{"compound": "VB3", "space_group": "C2/m", "method": "LDA", "mean density of states in a window of roughly ±0.4 eV centred on EF [states/eV per atom]": 0.184}
{"compound": "AlPd2Ba", "space_group": "R-3m", "system": "Pb_Al center, 1 in 8", "method": "PBEsol", "mean density of states in a window of roughly ±0.4 eV centred on EF [states/eV per atom]": 0.488}
{"compound": "ordered Cd0.5Hg0.5S", "space_group": "P-4m2", "system": "(100) slab, 18.6 Å film", "method": "SCAN+rVV10", "ionization energy [eV]": 5.92}
{"compound": "BaAg2AlSe4", "space_group": "I222", "system": "(001) surface, 12.0 Å film", "method": "HSE06", "mean density of states in a window of roughly ±0.2 eV centred on EF [states/eV per atom]": 0.220}
{"compound": "Ir", "space_group": "P6_3/mmc", "system": "(0001) slab, 15.5 Å film", "method": "MEAM (force field)", "surface formation energy [J/m²]": 2.82}
{"compound": "ZnBe3S2Se2", "space_group": "Cmm2", "system": "Cl_S center, 1 in 8", "method": "HSE06", "theoretical largest spacing between adjacent energy levels near the Fermi level [eV]": 3.353, "theoretical electronic gap between occupied and empty levels [eV]": 0.000}
{"compound": "Zr2Pt2GaAl", "space_group": "P-6m2", "system": "Ge substituting for Ga, 1 in 6", "method": "PBEsol", "mean density of states in a window of roughly ±0.4 eV centred on EF [states/eV per atom]": 0.613}
{"compound": "Cr3Hf2Si", "space_group": "P6_3/mmc", "system": "La_Hf center, 1 in 12", "method": "AM05", "remark": "doubtful: it includes the strain energy of another functional's geometry", "substitution energy E_sub [eV]": 2.47}